DFT results

| crystal | symmetry | system | theory | remark | result |
|---|---|---|---|---|---|
| BaRh2In | R-3m, no. 166 | - | mBEEF | - | DOS near EF (about ±0.4 eV) 0.686 states/eV per atom |
| Ta2W2S7Te | P1, no. 1 | neutral Ta vacancy defect (Vac_Ta) (6-fold site), supercell size: 24 atoms | HSE06+D3(BJ) | - | DOS near EF (about ±0.4 eV) 0.284 states/eV per atom |
| Ba4CaSn3O12 | Im-3m, no. 229 | - | HSEsol | - | DOS near EF (about ±0.4 eV) 0.613 states/eV per atom |
| Nb8Al | Fmmm, no. 69 | neutral Nb vacancy defect (Vac_Nb) (next to 1 Al and 13 Nb), supercell size: 36 atoms | SG4 | - | DOS near EF (about ±0.4 eV) 1.102 states/eV per atom |
| Zr5TiN6 | P-3m1 | - | r2SCAN+D3(BJ)-ATM | - | DOS near EF (about ±0.4 eV) 0.337 states/eV per atom |
| CuGa4Al | I4/mcm | neutral Cu vacancy, 24-atom cell | r²SCAN | - | DOS near EF (about ±0.4 eV) 0.304 states/eV per atom |
| La4NiGa3 | Pmm2, no. 25 | Y substituting for La (Y_La) (9-fold site), 1-in-16 replacement | SOGGA | - | DOS near EF (about ±0.4 eV) 1.020 states/eV per atom |
| NiSn2 | Fm-3m | neutral Sn-on-Ni antisite, 24-atom cell | HISS | doubtful | DOS near EF (about ±0.4 eV) 0.378 states/eV per atom |
| Hf8Zr3TiN4 | C2/m, no. 12 | - | r²SCAN | - | DOS near EF (about ±0.4 eV) 0.589 states/eV per atom; ΔH_mix relative to Hf2TiN (Immm) and Hf2ZrN (Immm) 16.82 meV per atom |
| WRh3 | P63/mmc, no. 194 | Y substituting for Rh (Y_Rh), 1-in-18 replacement | r2SCAN+SOC | - | DOS near EF (about ±0.4 eV) 0.729 states/eV per atom |
| MgZr5In6 | P-1, no. 2 | neutral Zr vacancy defect (Vac_Zr) (next to 8 In, 1 Mg and 3 Zr), supercell size: 24 atoms | r²SCAN | - | DOS near EF (about ±0.4 eV) 0.529 states/eV per atom |
| Ta3WCr8 | P3m1 | Mn substituting for Cr (site 2 of 4), 1 in 24 | optB88-vdW | - | DOS near EF (about ±0.4 eV) 1.154 states/eV per atom |